First-principles data

HSE predicts that HgCd2SSe2 in P1 has a cell length a of 14.23 angstrom, a b-axis lattice constant of 4.293 angstrom, a unit cell dimension c of 6.065 angstrom, a density of 6.098 g/cc, a mean nearest-neighbor separation of 2.591 angstrom and a mean nearest-neighbour (NN) distance of cadmium for a coordination number of 4 of 2.621 angstrom.
r²SCAN gives La4PSe3 in I4/mmm, No. 139 a cell length a of 6.093 angstrom, a unit cell dimension c of 12.20 angstrom, a density of 6.040 g/cc, a mean nearest-neighbor separation of 3.005 angstrom and a mean nearest-neighbour (NN) distance of selenium for a coordination number of 6 of 3.061 angstrom.
r²SCAN predicts that Ga substituting for Be in Sr3BeN2O in P4/mmm (1 in 4) has a cell length a of 3.782 angstrom, a unit cell dimension c of 8.588 angstrom, an average distance from the dopant site to its 2 nearest neighbors of 1.791 angstrom and a relative change in volume per atom of 2.130 %.
r²SCAN predicts that zincblende BeS in F-43m, No. 216 has a cell length a of 4.869 angstrom. Experimentally, BeS (F-43m) has a = 4.87 Å (ZnS type).